DFT results

Crystal & Symmetry & Theory & Highest phonon frequency [cm-1] & Mean phonon frequency [cm-1] & Debye temperature of the mean phonon frequency [K] & Widest phonon gap [cm-1] & Zero point energy [meV/atom] & Isochoric specific heat at 298 K [J/(g K)] \\
\hline
B27 iron monoboride & - & DFT (r2SCAN) & 820 & 415 & 796 & 115 & 77.1 & 0.534 \\
Ba$_{2}$MgMoO$_{6}$ & #225 & DFT (r2SCAN) & 779 & 322 & 618 & 61 & 59.9 & 0.406 \\